First-principles data

Calculations on a rhombohedral In2Ga3P5(11-20) slab (R3m) (5.9 Å thick film) with LDA yield a conduction band minimum below the vacuum level of 5.02 eV. Calculations on a rhombohedral Pb2SSe(11-20) slab (R-3m) (8.6 Å thick film) with LAK yield a conduction band minimum below the vacuum level of 3.20 eV. Calculations on a rhombohedral NaBiSSe(11-20) slab (R3m) (6.1 Å thick film) with r²SCAN+D4 yield a conduction band minimum below the vacuum level of 3.89 eV. With PBEsol, we obtain for a trigonal lanthanum yttrium oxide(11-20) slab (P3m1) (7.6 Å thick film) a conduction band minimum below the vacuum level of 1.33 eV. Calculations on a 2H-copper indium oxide(11-20) slab (P63/mmc) (6.6 Å thick film) with PBEsol yield a conduction band minimum below the vacuum level of 4.41 eV. With HSE06, we obtain for the (11-20) surface of MgCdAsCl (P3m1) (4.4 Å film) a conduction band minimum below the vacuum level of 3.71 eV. Calculations on a rhombohedral ScInN2(11-20) slab (R-3m) (6.5 Å thick film) with PBE yield a conduction band minimum below the vacuum level of 4.22 eV. Calculations on a rhombohedral Mg3ZnO4(11-20) slab (R-3m) (4.5 Å thick film) with vdW-DF-C09 yield a conduction band minimum below the vacuum level of 3.38 eV. Calculations on an orthorhombic In2GaNAs2(100) slab (Imm2) (7.8 Å thick film) with r2SCAN yield a conduction band minimum below the vacuum level of 4.16 eV. Calculations on a 2D form of orthorhombic silicon phosphide (Cmc21) (thickness 1 layer) with rev-vdW-DF2 yield a conduction band minimum below the vacuum level of 4.09 eV. Calculations on Sc substituting for Cr in a sheet of GeCrTe3 (1 in 6) with PBE yield a conduction band minimum below the vacuum level of 4.61 eV. Calculations on a 2D form of rhombohedral bismuth selenide (layer count 3) with PBE0@PBE yield a conduction band minimum below the vacuum level of 4.73 eV.